{"compound": "near-interfacial H_i defect in the SiO2-on-4H-SiC(1-100) structure", "system": "z = 1.7 Å into a-SiO2 (z = 0 at interface 1), nearest bonded atoms 1 O at q = +1 and 1 O at q = -1", "method": "HISS", "remark": "one site in one model; shallow levels aren't counted; its rebonding leaves an atom further out short of a bond; involves a charge that breaks a bond of the interface's own; the H stays a proton, with its electrons on the stack's own atoms", "equilibrium defect charge at EF − EV = 0, referenced to the 4H-SiC valence band [e]": 1, "thermodynamically stable charge state with the Fermi level at the 4H-SiC CBM [e]": -1}